[r²SCAN] Zr3Mn4Ge4 in Immm: imaginary part of the interband dielectric function averaged over 800–2500 nm = 33.3, volume-normalized absorption cross-section of a small spherical particle in water, averaged over λ = 700–1350 nm = 5.0 μm² per μm³, volume-normalized absorption cross-section of a small spherical particle in water, averaged over λ = 400–700 nm = 13.3 μm² per μm³
[r²SCAN] Pd3Te in I-4: imaginary part of the interband dielectric function averaged over 800–2500 nm = 47.8, volume-normalized absorption cross-section of a small spherical particle in water, averaged over λ = 700–1350 nm = 5.3 μm² per μm³, volume-normalized absorption cross-section of a small spherical particle in water, averaged over λ = 400–700 nm = 18.1 μm² per μm³
[r²SCAN+rVV10] Mg4Ni in I4/m: imaginary part of the interband dielectric function averaged over 800–2500 nm = 47.1, volume-normalized absorption cross-section of a small spherical particle in water, averaged over λ = 700–1350 nm = 3.9 μm² per μm³, volume-normalized absorption cross-section of a small spherical particle in water, averaged over λ = 400–700 nm = 9.9 μm² per μm³
[r²SCAN] ZrMoAl in Cmcm: imaginary part of the interband dielectric function averaged over 800–2500 nm = 45.6, volume-normalized absorption cross-section of a small spherical particle in water, averaged over λ = 700–1350 nm = 3.9 μm² per μm³, volume-normalized absorption cross-section of a small spherical particle in water, averaged over λ = 400–700 nm = 13.6 μm² per μm³
[r²SCAN+rVV10] TaVC in P3m1: imaginary part of the interband dielectric function averaged over 800–2500 nm = 40.3, volume-normalized absorption cross-section of a small spherical particle in water, averaged over λ = 700–1350 nm = 4.4 μm² per μm³, volume-normalized absorption cross-section of a small spherical particle in water, averaged over λ = 400–700 nm = 11.0 μm² per μm³
[r²SCAN+rVV10] In3Te in R-3m: imaginary part of the interband dielectric function averaged over 800–2500 nm = 39.1, volume-normalized absorption cross-section of a small spherical particle in water, averaged over λ = 700–1350 nm = 3.6 μm² per μm³, volume-normalized absorption cross-section of a small spherical particle in water, averaged over λ = 400–700 nm = 11.2 μm² per μm³
[r²SCAN] PdTe5 in P2/m: imaginary part of the interband dielectric function averaged over 800–2500 nm = 65.9, volume-normalized absorption cross-section of a small spherical particle in water, averaged over λ = 700–1350 nm = 1.8 μm² per μm³, volume-normalized absorption cross-section of a small spherical particle in water, averaged over λ = 400–700 nm = 12.6 μm² per μm³
[r²SCAN] La5Sn2Bi2 in Cmce: imaginary part of the interband dielectric function averaged over 800–2500 nm = 16.4, volume-normalized absorption cross-section of a small spherical particle in water, averaged over λ = 700–1350 nm = 5.88 μm² per μm³, volume-normalized absorption cross-section of a small spherical particle in water, averaged over λ = 400–700 nm = 13.7 μm² per μm³